Simulation summary

With r²SCAN+rVV10, we obtain for (NH4)2SnP4O13 in P-1 a heat of formation of -1.7 eV per atom. With r²SCAN+rVV10, we obtain for skutterudite EuOs4Sb12 a total DOS at the Fermi energy calculated with SOC of 0.81 per eV per atom.